First-principles data

tetragonal Co2NiPd (P4/nmm)
functional: GAM
electronic DOS in a window of about ±0.2 eV centered on the Fermi energy: 1.094 states/eV per atom
degree of spin polarisation around E_F: -73.35 %
max. atomic spin moment m_s: 1.970 Bohr magnetons

orthorhombic TiCl2 (Fmm2), +1% biaxial strain in (010), no Poisson relaxation
functional: rVV10
hole conductivity effective mass (directional harmonic mean): 1.411 mₑ
strain energy E_s: 1.953 meV per atom
mean in-plane normal stress in the tension-positive convention: 1.550 GPa

trigonal Al3B3Sb4As2 (P3m1)
functional: PET-OMat-S (machine-learned potential)
formation energy per atom: 0.22 eV per atom

monoclinic Cs2In3I2Br3 (C2/m)
functional: LAK
remark: doubtful: it includes the strain energy of another functional's geometry
formation energy per atom: -1.35 eV per atom

α-MnMoO4-type CrVO4 (C2/m), 4.5 GPa
functional: r²SCAN
longest center-to-vertex distance in the Cr coordination polyhedron: 2.038 angstrom
volume change: -2.527 %

Rb2LiInH6 (Fm-3m)
functional: MACE-MPA-0 (machine-learned potential)
lowest zone-center optical phonon frequency (negative if imaginary): 84.27 cm⁻¹

tetragonal Sr6CSeCl6 (P4/mmm), with the lattice vectors of Sr6CTeCl6
functional: SevenNet-0 (machine-learned potential)
incompressibility: 31 GPa

TaSi7C3Ge5 (R3m)
functional: r²SCAN+SOC
remark: doubtful: it includes the strain energy of another functional's geometry
formation energy per atom: 0.31 eV per atom